{"compound": "CsK3Au2Bi2", "space_group": "Pm", "method": "HSE", "CBM effective mass [m₀]": 0.25}
{"compound": "TiAgZn2", "space_group": "Fm-3m", "method": "GGA-PBEsol", "heat of formation [eV per atom]": -0.11}